{"compound": "Zn₂SiO₄", "space_group": "I4̄2d, #122", "system": "Ru dopant on a Zn site (RuZn), substituted fraction x = 1/16", "method": "r2SCAN+rVV10", "substitution energy [eV]": 4.84}
{"compound": "M-type GdTaO₄", "space_group": "C2/c, #15", "system": "S dopant on an O site (SO) (4-fold site), substituted fraction x = 1/16", "method": "PBEsol", "substitution energy [eV]": 4.12}
{"compound": "InAl₅As₅Sb", "space_group": "Pm, #6", "system": "Si dopant on an As site (SiAs) (site 2 of 5), substituted fraction x = 1/20", "method": "mBEEF", "remark": "doubtful: it includes the strain energy of another functional's geometry", "substitution energy [eV]": 2.00}
{"compound": "HfPd₃", "space_group": "Pm3̄m, #221", "system": "Zr dopant on a Hf site (ZrHf), substituted fraction x = 1/8", "method": "vdW-DF2", "remark": "doubtful: it includes the strain energy of another functional's geometry", "substitution energy [eV]": 0.11}
{"compound": "AgNCO", "space_group": "P21/m", "system": "Sn substituting for N, 1 in 8", "method": "r2SCAN", "remark": "doubtful: it includes the strain energy of another functional's geometry", "substitution energy [eV]": 2.51}
{"compound": "KTaO₃", "space_group": "C2/c, #15", "system": "Ba dopant on a K site (BaK), substituted fraction x = 1/8", "method": "PET-OMat-S (machine-learned potential)", "substitution energy [eV]": -1.67}
{"compound": "CuAlSTe", "space_group": "I2₁2₁2₁, #24", "system": "Cl dopant on a S site (ClS), substituted fraction x = 1/8", "method": "PET-OMAD-S (machine-learned potential)", "substitution energy [eV]": 0.83}
{"compound": "CuH₆N₂Br", "space_group": "C2/c, #15", "system": "Pb dopant on a Cu site (PbCu), substituted fraction x = 1/4", "method": "LDA", "remark": "doubtful: it includes the strain energy of another functional's geometry", "substitution energy [eV]": 1.10}
{"compound": "TaPtSe₂Te₂", "space_group": "P3̄m1, #164", "system": "P dopant on a Se site (PSe), substituted fraction x = 1/8", "method": "r2SCAN", "remark": "doubtful: it includes the strain energy of another functional's geometry", "substitution energy [eV]": 0.57}
{"compound": "CaNbO3", "space_group": "R3c", "system": "Fe substituting for Ca, 1 in 6", "method": "r2SCAN", "remark": "doubtful: the run may have ended in a false, metastable or unconverged electronic or spin state", "substitution energy [eV]": 4.97}
{"compound": "TaWS2Se2", "space_group": "R3m", "system": "Br substituting for Se (next to 3 W), 1 in 8", "method": "optB88-vdW", "remark": "doubtful: it includes the strain energy of another functional's geometry", "substitution energy [eV]": 0.74}
{"compound": "Ba₂IrO₄", "space_group": "I4/mmm, #139", "system": "Cd dopant on an Ir site (CdIr), substituted fraction x = 1/5", "method": "r2SCAN", "substitution energy [eV]": -1.36}
{"compound": "Mg₂Zn₃Ga₄", "space_group": "Fmmm, #69", "system": "Cd dopant on a Ga site (CdGa), substituted fraction x = 1/16", "method": "r2SCAN+SOC", "remark": "doubtful: it includes the strain energy of another functional's geometry", "substitution energy [eV]": -0.03}
{"compound": "wurtz-stannite Cu₂ZnSiS₄", "system": "Ti dopant on a Si site (TiSi), substituted fraction x = 1/4", "method": "r2SCAN", "substitution energy [eV]": -1.77}
{"compound": "TiSe", "space_group": "P6̄m2, #187", "system": "Te dopant on a Se site (TeSe), substituted fraction x = 1/18", "method": "PBEsol", "substitution energy [eV]": 1.45}
{"compound": "B2 TiRu", "space_group": "Pm3̄m, #221", "system": "Y dopant on a Ru site (YRu), substituted fraction x = 1/16", "method": "MS-PBEl", "remark": "doubtful: it includes the strain energy of another functional's geometry", "substitution energy [eV]": 4.77}